Calculated properties

formula; case; functional; remark; result
Si0.5Ge0.5(100)-(2×1) with one H per dimer atom plus 3.3 additional O per nm²; recoil ejection of SiO2 from the surface, kick along the outward normal to the group SiO2 as a whole with ligands that it shared with its neighbours, which has 1 Si-Ge, 1 Si-O and 2 O-Si bonds to the surface and whose Si lies 2.69 Å below the highest atom, 1.22 nm² cell at 0 K, one trajectory after a recoil of 16.15 eV; r2SCAN molecular dynamics; -; "potential energy change ΔV at 83.02 fs along the trajectory 8.13 eV; potential energy change ΔV at 100.85 fs along the trajectory 8.67 eV; potential energy change ΔV at 123.35 fs along the trajectory 10.77 eV; potential energy change ΔV at 157.85 fs along the trajectory 10.94 eV"
a-HfO2 with OH at 6.7 per nm², then chlorine-substituted (Cl for OH, 3.3 per nm²); recoil ejection of Hf from the surface, kick along the outward normal to the Hf atom, which has 5 Hf-O and 2 Hf-Cl bonds to the surface and lies 3.39 Å below the highest atom, 1.19 nm² cell at 0 K, one trajectory after a recoil of 15.57 eV; r2SCAN molecular dynamics; "may be off, as the trajectory didn't conserve energy well; a learned potential made the glass"; "potential energy change ΔV at 166.49 fs along the trajectory 9.45 eV; potential energy change ΔV at 210.94 fs along the trajectory 11.23 eV; potential energy change ΔV at 257.84 fs along the trajectory 10.53 eV; potential energy change ΔV at 309.67 fs along the trajectory 11.11 eV; potential energy change ΔV at 404.06 fs along the trajectory 10.84 eV; potential energy change ΔV at 458.55 fs along the trajectory 11.36 eV"
clean TiN(100) surface; one impact of a neutral 35 eV Ar atom, incident along the normal, aimed at a point 0.1 Å from the middle of the widest gap between the top atoms, on a line that passes 1.40 Å from N at the top and 1.58 Å from N at the top, slab at 0 K, depths below the host's highest atom, negative above it; r2SCAN molecular dynamics; one trajectory, not a mean; "potential energy change ΔV at 29.8 fs along the trajectory 19.32 eV; potential energy change ΔV at 52.6 fs along the trajectory 22.68 eV; potential energy change ΔV at 117.1 fs along the trajectory 21.34 eV; potential energy change ΔV at 147.1 fs along the trajectory 11.62 eV; potential energy change ΔV at 170.1 fs along the trajectory 9.62 eV; potential energy change ΔV at 192.6 fs along the trajectory 13.88 eV"
clean (110) face of rutile GeO2; recoil ejection of Ge from the surface, kick along the outward normal to the Ge atom, which has 5 Ge-O bonds to the surface and lies 1.48 Å below the highest atom, 1.07 nm² cell at 0 K, one trajectory after a recoil of 15.68 eV; r2SCAN molecular dynamics; -; "potential energy change ΔV at 8.43 fs along the trajectory 1.76 eV; potential energy change ΔV at 17.68 fs along the trajectory 3.64 eV; potential energy change ΔV at 25.95 fs along the trajectory 4.73 eV; potential energy change ΔV at 36.53 fs along the trajectory 5.90 eV; potential energy change ΔV at 48.42 fs along the trajectory 7.96 eV; potential energy change ΔV at 60.22 fs along the trajectory 10.10 eV"
clean β-Si3N4 (0001) surface after reconstruction; recoil ejection of Si from the surface, kick 50° from the outward normal at a random open azimuth to the Si atom, which has 3 Si-N bonds to the surface and lies 0.66 Å below the highest atom, 1.50 nm² cell at 0 K, one trajectory after a recoil of 22.33 eV; r2SCAN molecular dynamics; -; "potential energy change ΔV at 6.87 fs along the trajectory 4.24 eV; potential energy change ΔV at 13.76 fs along the trajectory 5.16 eV; potential energy change ΔV at 19.99 fs along the trajectory 6.27 eV; potential energy change ΔV at 26.7 fs along the trajectory 7.92 eV; potential energy change ΔV at 34.34 fs along the trajectory 9.78 eV; potential energy change ΔV at 45.14 fs along the trajectory 11.45 eV"
initially bare Cu(111), after adding 9.1 Cl per nm²; one impact of a neutral 25 eV Ar atom, incident along the normal, aimed at a point 0.1 Å from the middle of the widest gap between the top atoms, on a line that passes 0.09 Å from Cu 0.5 Å below the top and 1.39 Å from Cu 2.5 Å below the top, slab at 0 K, depths below the host's highest atom, negative above it; r2SCAN molecular dynamics; "the total energy wasn't well conserved; one trajectory, not a mean"; potential energy change ΔV at 516.5 fs along the trajectory 5.10 eV
clean NiAl(110) surface; recoil ejection of Ni from the surface, kick along the outward normal to the Ni atom, which has 4 Ni-Ni and 6 Ni-Al bonds to the surface and lies 0.17 Å below the highest atom, 0.92 nm² cell at 0 K, one trajectory after a recoil of 6.227 eV; r2SCAN molecular dynamics; -; "potential energy change ΔV at 13.19 fs along the trajectory 0.71 eV; potential energy change ΔV at 24.08 fs along the trajectory 1.44 eV; potential energy change ΔV at 38.38 fs along the trajectory 2.28 eV; potential energy change ΔV at 51.74 fs along the trajectory 3.19 eV; potential energy change ΔV at 71.09 fs along the trajectory 4.38 eV; potential energy change ΔV at 94.34 fs along the trajectory 5.18 eV"
clean Si(100) surface with the p(2×2) buckled-dimer reconstruction; one impact of a neutral 50 eV Ar atom, incident at 55° from the normal, on a line that passes 1.52 Å from Si 0.7 Å below the top and 1.34 Å from Si 1.4 Å below the top, slab at 0 K, depths below the host's highest atom, negative above it; r2SCAN molecular dynamics; one trajectory, not a mean; "potential energy change ΔV at 0.8 fs along the trajectory 0.01 eV; potential energy change ΔV at 5 fs along the trajectory 0.05 eV; potential energy change ΔV at 9.2 fs along the trajectory 0.10 eV; potential energy change ΔV at 13.4 fs along the trajectory 0.12 eV; potential energy change ΔV at 17.6 fs along the trajectory 0.12 eV; potential energy change ΔV at 21.8 fs along the trajectory 0.24 eV"
bare W(110) slab; one impact of a neutral 5 eV F atom, incident along the normal, on a line that passes 0.87 Å from W at the top and 0.84 Å from W 2.1 Å below the top, slab at 0 K, depths below the host's highest atom, negative above it; r2SCAN molecular dynamics; one trajectory, not a mean; potential energy change ΔV at 221.1 fs along the trajectory 1.52 eV
bare Ru(0001) slab; one impact of a neutral 25 eV O atom, incident along the normal, aimed at a point 0.1 Å from the highest Ru atom, on a line that passes 0.10 Å from Ru at the top and 1.48 Å from Ru 2.0 Å below the top, slab at 0 K, depths below the host's highest atom, negative above it; r2SCAN molecular dynamics; "the pseudopotentials make the closest collision's repulsion too high; one trajectory, not a mean"; "potential energy change ΔV at 22.3 fs along the trajectory 0.48 eV; potential energy change ΔV at 67.6 fs along the trajectory 7.43 eV; potential energy change ΔV at 109.6 fs along the trajectory 7.29 eV"
two-dimensional WS2 monolayer; one impact of a neutral 25 eV Ar atom, incident along the normal, on a line that passes 0.49 Å from S at the top and 1.42 Å from W 1.6 Å below the top, slab at 0 K, depths below the host's highest atom, negative above it; r2SCAN molecular dynamics; one trajectory, not a mean; "potential energy change ΔV at 1.2 fs along the trajectory -0.01 eV; potential energy change ΔV at 7.1 fs along the trajectory 0.11 eV; potential energy change ΔV at 13.1 fs along the trajectory 1.20 eV; potential energy change ΔV at 19.4 fs along the trajectory 6.17 eV; potential energy change ΔV at 25.6 fs along the trajectory 11.97 eV; potential energy change ΔV at 29.6 fs along the trajectory 12.10 eV"
α-quartz SiO2(0001) with 9.7 geminal silanols per nm² after 6.3 OH per nm² were exchanged for F; one impact of a neutral 50 eV Ar atom, incident along the normal, on a line that passes 0.42 Å from F at the top and 1.70 Å from H 0.1 Å below the top, slab at 0 K, depths below the host's highest atom, negative above it; r2SCAN molecular dynamics; "the total energy wasn't well conserved; one trajectory, not a mean"; "potential energy change ΔV at 250.8 fs along the trajectory 18.21 eV; potential energy change ΔV at 454.1 fs along the trajectory 11.19 eV"
fluorinated α-Al2O3(0001), with 15.3 bridging F per nm², then modified (O replaced by 2 F: 4.4 per nm²); recoil ejection of AlF from the surface, kick along the outward normal to the group AlF as a whole with ligands that it shared with its neighbours, which has 5 Al-F and 1 F-Al bonds to the surface and whose Al lies 1.17 Å below the highest atom, 1.37 nm² cell at 0 K, one trajectory after a recoil of 10.09 eV; r2SCAN molecular dynamics; -; "potential energy change ΔV at 8.42 fs along the trajectory 1.90 eV; potential energy change ΔV at 18.11 fs along the trajectory 3.15 eV; potential energy change ΔV at 28.96 fs along the trajectory 3.91 eV; potential energy change ΔV at 44.21 fs along the trajectory 3.79 eV; potential energy change ΔV at 62.19 fs along the trajectory 4.72 eV; potential energy change ΔV at 80.76 fs along the trajectory 5.51 eV"
clean Ge(100) surface with the p(2×2) buckled-dimer reconstruction; one impact of a neutral 50 eV Ar atom, incident along the normal, on a line that passes 0.78 Å from Ge 3.0 Å below the top and 1.28 Å from Ge 4.4 Å below the top, slab at 0 K, depths below the host's highest atom, negative above it; r2SCAN molecular dynamics; one trajectory, not a mean; "potential energy change ΔV at 26.7 fs along the trajectory 16.44 eV; potential energy change ΔV at 30 fs along the trajectory 24.04 eV; potential energy change ΔV at 89.8 fs along the trajectory 18.61 eV; potential energy change ΔV at 218.1 fs along the trajectory 31.04 eV; potential energy change ΔV at 419.1 fs along the trajectory 24.57 eV; potential energy change ΔV at 608.1 fs along the trajectory 20.79 eV"
freestanding graphene; recoil ejection of C from the surface, kick along the outward normal to the C atom, which has 3 C-C bonds to the surface and is outermost, 3.91 nm² cell at 0 K, one trajectory after a recoil of 21.82 eV; r2SCAN molecular dynamics; -; "potential energy change ΔV at 36.93 fs along the trajectory 17.32 eV; potential energy change ΔV at 47.67 fs along the trajectory 17.22 eV"
pristine Mo(110) after an uptake of 1.2 Cl atoms nm⁻²; recoil ejection of Cl from the surface, kick along the outward normal to the Cl atom, which has 3 Cl-Mo bonds to the surface and is outermost, 0.84 nm² cell at 0 K, one trajectory after a recoil of 4.639 eV; r2SCAN molecular dynamics; -; "potential energy change ΔV at 10.36 fs along the trajectory 0.62 eV; potential energy change ΔV at 22.64 fs along the trajectory 1.66 eV; potential energy change ΔV at 37.2 fs along the trajectory 2.55 eV; potential energy change ΔV at 51.69 fs along the trajectory 3.11 eV; potential energy change ΔV at 72.54 fs along the trajectory 3.57 eV; potential energy change ΔV at 97.24 fs along the trajectory 3.82 eV"
NH2,H-passivated GaN(10-10) (1 NH2 per outermost Ga, 1 H per outermost N); recoil ejection of Ga(NH2) from the surface, kick along the outward normal to the group Ga(NH2) as a whole, which has 3 Ga-N bonds to the surface and whose Ga lies 2.47 Å below the highest atom, 0.99 nm² cell at 0 K, one trajectory after a recoil of 12.65 eV; r2SCAN molecular dynamics; may be off, as the trajectory didn't conserve energy well; "potential energy change ΔV at 144.14 fs along the trajectory 9.30 eV; potential energy change ΔV at 202.39 fs along the trajectory 9.22 eV; potential energy change ΔV at 263.3 fs along the trajectory 8.91 eV"
pristine Al(111) after an uptake of 4.8 F atoms nm⁻²; recoil ejection of F from the surface, kick along the outward normal to the F atom, which has 1 F-Al bond to the surface and is outermost, 0.83 nm² cell at 0 K, one trajectory after a recoil of 8.143 eV; r2SCAN molecular dynamics; -; "potential energy change ΔV at 6.19 fs along the trajectory 1.89 eV; potential energy change ΔV at 13.65 fs along the trajectory 3.88 eV; potential energy change ΔV at 21.34 fs along the trajectory 5.04 eV; potential energy change ΔV at 32.72 fs along the trajectory 5.89 eV; potential energy change ΔV at 46.11 fs along the trajectory 6.49 eV; potential energy change ΔV at 58.33 fs along the trajectory 6.58 eV"